First-principles data

| Formula | Space group | Theory | Remark | Excess enthalpy over a mechanical mixture of P3m1 ScGe2InTe5 and P3m1 ScGe2GaTe5 [meV atom⁻¹] |
|---|---|---|---|---|
| Sc2Ge4InGaTe10 | P3m1 | r²SCAN+rVV10 | doubtful: the cell and its end members may not have kept one structure | 1.784 |